First-principles data

| compound | symmetry | method | remark | heat of formation [eV/atom] |
|---|---|---|---|---|
| Ge4O5 | I4/m | r²SCAN+rVV10 | doubtful: it includes the strain energy of another functional's geometry | -0.9 |
| Ta2MnKO7 | Pmc21 | PBE+U | - | -2.8 |